DFT results

formula & space group & theory & formation energy [eV/atom] \\
\hline
RbLiHfF6 & F-43m & PBE & -3.40 \\